* CdPbSSe in P3m1, trigonal, in the CdHgSSe lattice: PET-OMAD-S+D3(BJ) (machine-learned potential) (remark: without LO-TO splitting) maximum zone-center phonon frequency (no LO-TO splitting) 340 cm^-1
* Nb4CN3 in Pm-3m: GGA-PBEsol density of states within about 0.2 eV of the Fermi energy 0.499 states/eV per atom
* HfCo$_{6}$Ge$_{4}$Si$_{2}$ in P$\bar{6}$m2, hexagonal: revTPSS density of states within about 0.4 eV of the Fermi energy 0.608 states/eV per atom
* SnSi$_{5}$Ge$_{6}$ in Pm, monoclinic, -1.6% [100] uniaxial strain: GLLB-SC calculated E$_{g}$^dir 0.586 eV